Formula & Symmetry & Method & Remark & Result \\
\hline
cuprostibite (Cu$_{2}$Sb) & - & RPBE + Boltzmann transport & the same calculation in r2SCAN missed its lab check & phonon-limited electrical resistivity along a at 373 K 14.8 μΩ-cm; electrical resistivity due to phonon scattering at 373 K, current along c 17.0 μΩ-cm; orientationally averaged phonon-limited resistivity at 373 K 15.4 μΩ-cm \\
WAlB MAB phase & - & RPBE + Boltzmann transport & the same calculation in r2SCAN missed its lab check & phonon-limited electrical resistivity along a at 373 K 17.5 μΩ-cm; phonon-limited electrical resistivity along b at 373 K 79.1 μΩ-cm; electrical resistivity due to phonon scattering at 373 K, current along c 29.6 μΩ-cm; orientationally averaged phonon-limited resistivity at 373 K 29.0 μΩ-cm \\
D019 MoRh3 & P63/mmc & r2SCAN + Boltzmann transport & this method missed its lab check & phonon-limited electrical resistivity along a at 373 K 25.3 μΩ-cm; electrical resistivity due to phonon scattering at 373 K, current along c 24.8 μΩ-cm; orientationally averaged phonon-limited resistivity at 373 K 25.1 μΩ-cm \\
YCo2B2 & I4/mmm & PBEsol + Boltzmann transport & the same calculation in r2SCAN missed its lab check & phonon-limited electrical resistivity along a at 373 K 19.0 μΩ-cm; electrical resistivity due to phonon scattering at 373 K, current along c 10.9 μΩ-cm; orientationally averaged phonon-limited resistivity at 373 K 15.2 μΩ-cm \\
hexagonal CaCu$_{5}$ & P6/mmm, no. 191 & PBEsol + Boltzmann transport & the same calculation in r2SCAN missed its lab check & phonon-limited electrical resistivity along a at 373 K 8.16 μΩ-cm; electrical resistivity due to phonon scattering at 373 K, current along c 4.83 μΩ-cm; orientationally averaged phonon-limited resistivity at 373 K 6.63 μΩ-cm \\
L10 PtCd & - & r2SCAN + SOC + Boltzmann transport & the same calculation in r2SCAN missed its lab check & phonon-limited electrical resistivity along a at 373 K 6.47 μΩ-cm; electrical resistivity due to phonon scattering at 373 K, current along c 3.97 μΩ-cm; orientationally averaged phonon-limited resistivity at 373 K 5.35 μΩ-cm \\
breithauptite (NiSb) & - & r2SCAN + SOC + Boltzmann transport & the same calculation in r2SCAN missed its lab check & phonon-limited electrical resistivity along a at 373 K 10.3 μΩ-cm; electrical resistivity due to phonon scattering at 373 K, current along c 13.3 μΩ-cm; orientationally averaged phonon-limited resistivity at 373 K 11.1 μΩ-cm \\
Ti2InC & P63/mmc & RPBE + Boltzmann transport & the same calculation in r2SCAN missed its lab check & phonon-limited electrical resistivity along a at 373 K 12.4 μΩ-cm; electrical resistivity due to phonon scattering at 373 K, current along c 61.2 μΩ-cm; orientationally averaged phonon-limited resistivity at 373 K 16.9 μΩ-cm \\
Ti$_{2}$AlN MAX phase & - & RPBE + Boltzmann transport & the same calculation in r2SCAN missed its lab check & phonon-limited electrical resistivity along a at 373 K 24.8 μΩ-cm; electrical resistivity due to phonon scattering at 373 K, current along c 34.2 μΩ-cm; orientationally averaged phonon-limited resistivity at 373 K 27.3 μΩ-cm \\
Ta3B2 & P4/mbm & PBEsol + Boltzmann transport & the same calculation in r2SCAN missed its lab check & phonon-limited electrical resistivity along a at 373 K 13.8 μΩ-cm; electrical resistivity due to phonon scattering at 373 K, current along c 8.14 μΩ-cm; orientationally averaged phonon-limited resistivity at 373 K 11.2 μΩ-cm \\
trigonal Cu$_{2}$Al$_{3}$ & P-3m1, no. 164 & r2SCAN + Boltzmann transport & this method missed its lab check & phonon-limited electrical resistivity along a at 373 K 8.03 μΩ-cm; electrical resistivity due to phonon scattering at 373 K, current along c 9.90 μΩ-cm; orientationally averaged phonon-limited resistivity at 373 K 8.57 μΩ-cm \\
tetragonal LuNi$_{2}$Si$_{2}$ & I4/mmm, no. 139 & r2SCAN + Boltzmann transport & this method missed its lab check & phonon-limited electrical resistivity along a at 373 K 26.3 μΩ-cm; electrical resistivity due to phonon scattering at 373 K, current along c 14.5 μΩ-cm; orientationally averaged phonon-limited resistivity at 373 K 20.7 μΩ-cm \\
hexagonal Re$_{2}$C & P6$_{3}$/mmc, no. 194 & PBEsol + Boltzmann transport & the same calculation in r2SCAN missed its lab check & phonon-limited electrical resistivity along a at 373 K 13.9 μΩ-cm; electrical resistivity due to phonon scattering at 373 K, current along c 5.46 μΩ-cm; orientationally averaged phonon-limited resistivity at 373 K 9.17 μΩ-cm \\
L10 PtZn & - & PBEsol + Boltzmann transport & the same calculation in r2SCAN missed its lab check & phonon-limited electrical resistivity along a at 373 K 4.49 μΩ-cm; electrical resistivity due to phonon scattering at 373 K, current along c 2.98 μΩ-cm; orientationally averaged phonon-limited resistivity at 373 K 3.84 μΩ-cm \\
B19 WIr & - & r2SCAN + SOC + Boltzmann transport & the same calculation in r2SCAN missed its lab check & phonon-limited electrical resistivity along a at 373 K 19.9 μΩ-cm; phonon-limited electrical resistivity along b at 373 K 16.5 μΩ-cm; electrical resistivity due to phonon scattering at 373 K, current along c 17.7 μΩ-cm; orientationally averaged phonon-limited resistivity at 373 K 17.9 μΩ-cm \\
tetragonal Pt$_{5}$AgSi & P4/mmm, no. 123 & PBEsol + Boltzmann transport & the same calculation in r2SCAN missed its lab check & phonon-limited electrical resistivity along a at 373 K 14.8 μΩ-cm; electrical resistivity due to phonon scattering at 373 K, current along c 19.0 μΩ-cm; orientationally averaged phonon-limited resistivity at 373 K 16.0 μΩ-cm \\